crystal & space group & case & theory & remark & result \\
\hline
gaseous GeFI2⁺ & - & singlet, cation of: fluorodiiodogermyl radical & ωB97X-D3(BJ) & - & zero-point energy correction 0.111 eV \\
β-Si3N4 & P63/m & Tc on Si's site, in its lowest form at each charge & DD-r²SCAN & not checked against measurements & trace of the relaxation volume tensor for q = -1, E$_F$ at the VBM 8.6 Å^3; defect relaxation volume in charge state -1 at E$_F$ = E$_{CBM}$ 6.3 Å^3; sensitivity of the defect formation energy to biaxial tensile strain in the (001) plane, charge state -1, electron chemical potential at the VBM -162 meV/%; rate of change of the formation energy with uniaxial-stress tensile strain along [100], q = -1, Fermi energy at the valence band edge, lowest value over orientations -128 meV/%; maximum strain derivative of the defect formation energy over orientations, uniaxial tension along [100], charge state -1, Fermi level at the VBM -6 meV/% \\